DFT results

Crystal  Functional  Remark  Formation energy (gas-phase references: H2O, CH4, H2) [eV]
cyclo-CH(O)CHCHCHCHCH_ads at the Ru(10-11) surface  RPBE//rev-vdW-DF2  the same calculation in rev-vdW-DF2 missed its lab check  7.00